compound; case; functional; remark; result
TiN(111), with a full layer of O in the places of the next N, and H on one O in three; reaction O-H* + MoO2(acac)2 → O-MoO2(acac)* + Hacac (MoO2(acac)2 = bis(acetylacetonato)dioxomolybdenum), 1.62 nm² cell; rev-vdW-DF2//r2SCAN+rVV10; "not checked against measurements; other bonds change too"; reaction energy (from the separated reactants to the separated products) 0.01 eV
a-HfO2 (6.7 OH/nm²); "reaction O-[C3H9Si]* + LaCp3 → O-La(C5H5)2* + [C3H9Si]C5H5 (LaCp3 = tris(cyclopentadienyl)lanthanum) at a full inhibitor layer of (dimethylamino)trimethylsilane (bound by SiMe3(NMe2) + H* → SiC3H9* + C2H7N; 2.5 per nm²), less one molecule per cell,, lateral cell area: 1.19 nm²"; r2SCAN+rVV10; "not checked against measurements; one patch of a glass that a learned potential made"; "reaction energy (from the separated reactants to the adsorbed products) -0.31 eV; reaction energy (from the separated reactants to the separated products) 0.19 eV"
a-SiO2 (4.1 OH/nm²); "reaction O-[C3H9Si]* + GaMe3 → O-GaMe2* + [C3H9Si]Me (GaMe3 = trimethylgallium) at a full inhibitor layer of (dimethylamino)trimethylsilane (bound by SiMe3(NMe2) + H* → SiC3H9* + C2H7N; 2.8 per nm²), less one molecule per cell,, lateral cell area: 1.45 nm²"; ωB97M-V//r2SCAN+rVV10; "not checked against measurements; includes a rearrangement of the surface; one patch of a glass that a learned potential made; the slab has a lower form"; "reaction energy (from the separated reactants to the adsorbed products) -0.23 eV; reaction energy (from the separated reactants to the separated products) 0.02 eV"
clean (0001) facet of Ru; "reaction Hf(NMe2)4 → C8H23HfN4* + H* (by C-H scission; Hf(NMe2)4 = tetrakis(dimethylamido)hafnium) at a full inhibitor layer of 1,3-diisopropylimidazol-2-ylidene (bound by IiPr → C9H15N2* + ½ H2; 1.9 per nm²), lateral cell area: 1.57 nm²"; rev-vdW-DF2//r2SCAN+rVV10; "not checked against measurements; a product has no bond to the surface, and might desorb"; reaction energy (from the separated reactants to the adsorbed products) 0.14 eV